{"formula": "gas-phase reaction Si(NMe2)3(OtBu) → Si(NMe2)2(OtBu) + NMe2", "xc": "ωB97M(2)//PBE0-D3(BJ)", "remark": "not checked against measurements", "bond dissociation enthalpy at 298 K [kJ/mol]": 422.8}
{"formula": "the gas-phase dissociation BI → B + I", "xc": "B2GP-PLYP-D3(BJ)//ωB97X-D3(BJ)", "remark": "not checked against measurements", "bond dissociation energy at 0 K [eV]": 3.31}
{"formula": "MoO2I + SiH3I abstraction channel of the gas-phase MoO2I2 + SiH3 reaction", "xc": "ωB97M-V//ωB97X-D3(BJ)", "remark": "this method missed its lab check on transition metals' reaction enthalpies", "reaction enthalpy at 298 K [kJ/mol]": -49.6, "Gibbs energy of reaction at 100 °C and 1 bar [kJ/mol]": -57.4, "Gibbs energy of reaction at 200 °C and 1 bar [kJ/mol]": -59.6, "Gibbs energy of reaction at 300 °C and 1 bar [kJ/mol]": -61.7, "Gibbs energy of reaction at 400 °C and 1 bar [kJ/mol]": -63.7}
{"formula": "TiN(100) (clean surface)", "case": "MoOCl4 adsorbed on a full inhibitor layer of acetic acid (bound by AcOH → C2H3O2* + ½ H2; 5.6 per nm²), less one molecule per cell,, slab cell with a surface area of 1.78 nm²", "xc": "transition-state theory on rev-vdW-DF2//r2SCAN+rVV10", "remark": "not checked against measurements; with estimated vibrations", "Arrhenius activation energy of molecular desorption (400 °C) [eV]": 3.02, "log10 of the rate constant of molecular desorption in s⁻¹ (250 °C)": -10.2, "log10 of the rate constant of molecular desorption in s⁻¹ (400 °C)": -3.7, "log10 of the rate constant of molecular desorption in s⁻¹ (550 °C)": 0.4}
{"formula": "wurtzite-structure Al0.75Sc0.25N with 12.5% of its cation sites occupied by Gd", "case": "stress-free, Al30Sc12Gd6N48 SQS supercell, one configuration, monodomain", "xc": "HSE06", "remark": "not checked against measurements", "piezoelectric constant e33 [C/m²]": 2.47, "piezoelectric constant e31 [C/m²]": -0.72, "piezoelectric constant e15 [C/m²]": -0.29, "piezoelectric constant e31,f of a clamped film [C/m²]": -2.21}
{"formula": "bare TaC(100)", "case": "surface C atom (bonded to 5 Ta; level with the surface's top heavy atom; one of 13 alike)", "xc": "r2SCAN ΔSCF on r2SCAN+rVV10 geometries", "remark": "its lab check passed, but had no case like this", "core-level C 1s binding energy (from the Fermi level, calibrated to one measured line) [eV]": 282.80, "core-level C 1s binding-energy shift (relative to the substrate's own line) [eV]": -0.29, "initial-state part of the C 1s shift (relative to the substrate's own line) [eV]": -0.13, "final-state (screening) part of the C 1s shift (relative to the substrate's own line) [eV]": -0.16}
{"formula": "α-cristobalite SiO2(101) terminated by 4.9 non-geminal single silanol groups per nm²", "case": "reaction O-H* + SiMe3(NMe2) → O-SiMe3* + HNMe2 (first ligand exchange), lateral cell area of 1.63 nm²", "xc": "RPBE//r2SCAN+rVV10", "remark": "r2SCAN+rVV10 missed its lab check on barriers", "activation barrier (from the adsorbed state) [eV]": 0.86, "transition-state energy (relative to the separated reactants) [eV]": 0.84, "reverse barrier (from the adsorbed products) [eV]": 1.70, "overall barrier (largest rise from any state to a later one, desorption included) [eV]": 0.86}
{"formula": "interstitial Al in a-SiN:H with 20 at.% H", "case": "+1 charge state, average over supercells", "xc": "RPA on r2SCAN's orbitals", "remark": "not checked against measurements; the glass is a bond-switching model; may be too low, as a lower state was found; a lower path may be missing; the guest binds to a flaw of the glass in some cells; from 1 of 4 cells", "change from r2SCAN in the barrier to migrate 10 Å from its lowest site [eV]": 0.03}